{"formula": "a-InGaZnO4", "case": "O atom (neighbours Ga at 1.94 Å (which has 4 O), Zn at 1.98 Å (5 O), In at 2.16 Å (6 O), In at 2.17 Å (6 O); 2.43 Å from the defect) at interstitial H (charge -1; as H on metal; nearest metals Ga at 1.6 Å, Zn at 1.8 Å, Ga at 2.9 Å, In at 3.0 Å and Ga at 3.2 Å)", "xc": "LAK on r2SCAN geometries", "remark": "such values missed their lab check; a learned potential made the glass; usually not the lowest form at this charge", "oxygen-17 quadrupolar coupling C_Q [MHz]": 2.34, "asymmetry parameter η of the electric field gradient tensor": 0.66}